Computed values

rhombohedral Pd₂Co₂Fe₃ in R3m, rhombohedral, uniaxial strain ε = -2.4% along [0001] by LDA → strain averaged over the two transverse directions 0.890 %
BaCl2 in P-62m, -2% uniaxial strain along [0001] by PBEsol → strain averaged over the two transverse directions 0.585 %
hexagonal CuSc₂S₃Se in P6̄m2, hexagonal, uniaxial strain ε = +1.5% along [112̄0] by PBE+D3(BJ) → strain averaged over the two transverse directions -0.526 %
wurtzite ZnO in P6₃mc, hexagonal, uniaxial strain ε = +0.75% along [112̄0] by PBEsol → strain averaged over the two transverse directions -0.279 %